DFT (r2SCAN) run on MgZnS2 (space group R3m) finished: cell length a = 3.901 Å, unit-cell edge length c = 19.16 Å, mass density = 3.034 g/cm³, mean NN distance = 2.362 Å, shortest bond length from Mg to its first coordination sphere = 2.408 Å, first-shell Mg bond distance (max.) = 2.450 Å